* Cs2K2OIBr (I4mm), on the lattice of Cs2Rb2OIBr: evGW0@PBEsol calculated smallest valence-to-conduction band gap at the same k-point 3.070 eV
* β-tellurium trioxide: PBEsol calculated smallest valence-to-conduction band gap at the same k-point 1.473 eV
* InAl<sub>3</sub>P<sub>2</sub>Sb<sub>2</sub> (Cm), +1.5% shear strain between [010] and [001]: DSH calculated smallest valence-to-conduction band gap at the same k-point 1.379 eV
* InGa2TeSe2 (P3m1), +3.6% biaxial strain in the (0001) plane: HSE06+D3(BJ) calculated smallest valence-to-conduction band gap at the same k-point 0.277 eV, total energy per atom referenced to zero strain 20.38 meV/atom, half-trace of the in-plane stress tensor (compression negative) 3.181 GPa